Hf<sub>4</sub>AsN<sub>4</sub>Te in P2/c by r²SCAN => ΔH<sub>f</sub> -1.58 eV/atom
Sr3PbSe3S in Pm-3m by r2SCAN+rVV10 => ΔH<sub>f</sub> -1.98 eV/atom
Y<sub>3</sub>CuSiS<sub>7</sub> in P6<sub>3</sub> by r²SCAN => ΔH<sub>f</sub> -1.77 eV/atom
Ca<sub>15</sub>ZnO<sub>16</sub> in F-43m by r2SCAN0 => ΔH<sub>f</sub> -2.64 eV/atom
Cs<sub>3</sub>K(TeO<sub>3</sub>)<sub>2</sub> in P-3 by r2SCAN+rVV10 => ΔH<sub>f</sub> -1.68 eV/atom
YAl<sub>3</sub>V<sub>4</sub>O<sub>16</sub> in R-3, NM calculation by r2SCAN+rVV10 => ΔH<sub>f</sub> -2.83 eV/atom
Cs4Na3CaSbTe3 in C2/m by r2SCAN+rVV10 => ΔH<sub>f</sub> -1.18 eV/atom
K<sub>3</sub>Ag<sub>3</sub>Bi<sub>2</sub> in R-3m by r²SCAN => ΔH<sub>f</sub> -0.34 eV/atom
NaLi4H5 in R-3m by r²SCAN => ΔH<sub>f</sub> -0.40 eV/atom
Sr<sub>2</sub>Ti<sub>2</sub>Sb<sub>2</sub>OF<sub>2</sub> in I4/mmm by r²SCAN => ΔH<sub>f</sub> -2.48 eV/atom
3R-LaCuO<sub>2</sub> by optB86b-vdW => ΔH<sub>f</sub> -2.43 eV/atom
Fr<sub>2</sub>Sr<sub>2</sub>Ta<sub>3</sub>O<sub>10</sub> in I4/mmm by r2SCAN+rVV10 => ΔH<sub>f</sub> -3.06 eV/atom
LiV<sub>3</sub>O<sub>4</sub> in R-3m by r²SCAN => ΔH<sub>f</sub> -2.37 eV/atom
Zn<sub>12</sub>Sn<sub>12</sub>BiAs<sub>6</sub>P<sub>17</sub> in C2 by r2SCANh => ΔH<sub>f</sub> -0.26 eV/atom
Al4Sb2Te3 in Imm2 by r2SCAN+rVV10 => ΔH<sub>f</sub> -0.39 eV/atom
LaAg13Al12O26 in R-3 by r²SCAN => ΔH<sub>f</sub> -2.15 eV/atom
AsPSe<sub>3</sub> in Pnn2 by r2SCAN+D4 => ΔH<sub>f</sub> -0.10 eV/atom
PdPt<sub>3</sub>Sc<sub>4</sub>O<sub>14</sub> in Pmna by r²SCAN => ΔH<sub>f</sub> -2.13 eV/atom
Ir<sub>2</sub>Pt<sub>2</sub>Ga<sub>3</sub>Ge<sub>4</sub> in R-3m by r²SCAN => ΔH<sub>f</sub> -0.40 eV/atom
ScAl3C3 in P63/mmc by HSE => ΔH<sub>f</sub> -0.45 eV/atom
Ac<sub>3</sub>Cu<sub>4</sub>Si<sub>4</sub> in Pmmn by r²SCAN => ΔH<sub>f</sub> -0.49 eV/atom
W2MoGeSi5 in Fmm2 by r²SCAN => ΔH<sub>f</sub> -0.28 eV/atom
antiperovskite La3AlN in Pm-3m by r²SCAN => ΔH<sub>f</sub> -0.88 eV/atom
Mn<sub>3</sub>Pt<sub>4</sub>Al in I4/mmm by r²SCAN => ΔH<sub>f</sub> -0.83 eV/atom
Co<sub>2</sub>PtN in P6<sub>3</sub>/mmc, NM calculation by r²SCAN => ΔH<sub>f</sub> 0.14 eV/atom
ScZr<sub>2</sub>S in P4<sub>2</sub>/n by r²SCAN => ΔH<sub>f</sub> -0.94 eV/atom
Mg<sub>2</sub>MoO<sub>5</sub> in C2/m by r²SCAN => ΔH<sub>f</sub> -2.55 eV/atom
Ti<sub>8</sub>Si<sub>16</sub>O<sub>47</sub>Se in P1 by r2SCANh => ΔH<sub>f</sub> -3.06 eV/atom
InAsO<sub>4</sub> in P2<sub>1</sub>/c by r2SCAN+rVV10 => ΔH<sub>f</sub> -1.62 eV/atom; vs experiment: InAsO4 (phase not stated): formation enthalpy -233.8 kcal/mol, or -1.69 eV/atom (298 K)
LaPb<sub>6</sub>Bi in Fm-3m by r²SCAN => ΔH<sub>f</sub> -0.21 eV/atom
ScZrAl<sub>19</sub>B<sub>42</sub> in Pm by r²SCAN => ΔH<sub>f</sub> -0.12 eV/atom
PbO in P4/ncc by HSE06+D3 => ΔH<sub>f</sub> -1.02 eV/atom; vs experiment: PbO (phase not stated): formation enthalpy -52.46 kcal/mol (291 K)